Calculated properties

Sc4In2AlN7 in No. 12, point defect Pb_Sc (site 2 of 2), 1 out of 8 by r2SCAN → substitution energy E_sub 7.64 eV
Ba2Pd4AuSn3 in No. 21, point defect Al_Sn (5-fold site), 1 out of 9 by r2SCAN → substitution energy E_sub -0.03 eV
Hf3Sn2S7Se3 in P3m1, As substituting for Se (site 3 of 3), 1 in 9 by rVV10 → substitution energy E_sub 1.33 eV
BaPt3 in No. 12, point defect Hf_Ba (20-fold site), 1 out of 9 by HSE06 (remark: doubtful: it includes the strain energy of another functional's geometry) → substitution energy E_sub 1.02 eV
BaLa2ZnO5 in No. 140, point defect Cd_Zn, 1 out of 4 by PBEsol+D3(BJ) (remark: doubtful: it includes the strain energy of another functional's geometry) → substitution energy E_sub 1.75 eV
Sr2CrNbO6 in C2/m, S substituting for O (5-fold site), 1 in 18 by N12 (remark: not the ground state; doubtful: it includes the strain energy of another functional's geometry) → substitution energy E_sub 4.16 eV
Ba5Bi2O2 in No. 123, point defect Se_Bi (12-fold site), 1 out of 8 by MACE-MPA-0 (machine-learned potential) → substitution energy E_sub -1.18 eV
SrYAgSe3 in No. 63, point defect S_Se (5-fold site), 1 out of 18 by PET-MAD-S 1.6 (machine-learned potential) → substitution energy E_sub -0.20 eV
Al6C3N2 in No. 166, point defect Re_Al (next to 1 N), 1 out of 24 by r²SCAN+D3(BJ) → substitution energy E_sub 4.29 eV
Bi10Se3 in No. 166, point defect Te_Se (3-fold site), 1 out of 12 by LDA (remark: doubtful: it includes the strain energy of another functional's geometry) → substitution energy E_sub 0.30 eV
Na2AgPbCl6 in No. 146, point defect Mg_Na (site 1 of 2), 1 out of 8 by HSE06 (remark: doubtful: it includes the strain energy of another functional's geometry) → substitution energy E_sub -2.09 eV
hexagonal GaTe in P63/mmc, Pd substituting for Ga, 1 in 16 by rev-vdW-DF2 (remark: doubtful: it includes the strain energy of another functional's geometry) → substitution energy E_sub 1.15 eV